compound  space group  system  theory  remark  theoretical largest eigenvalue gap in the neighborhood of the Fermi level [eV]  net spin magnetic moment per cell [μ_B]  maximum site-projected spin moment [μ_B]
Rb2Mn3S4  C2/m, monoclinic  neutral vacant Mn site (site 1 of 2), calculated in a cell of 36 atoms  HSE06  not the ground state  1.830  53  4.443